{"compound": "TaNi2Te2", "space_group": "Pnma", "system": "sheet, 1 layer thick", "method": "DFT-LDA", "density of states within about 0.2 eV of the Fermi level [states/eV per atom]": 0.518}
{"compound": "D03 Fe3Ga", "system": "point defect Hg_Ga, 1 out of 8", "method": "DFT-LDA", "remark": "doubtful: it includes the strain energy of another functional's geometry", "substitution energy [eV]": 2.44}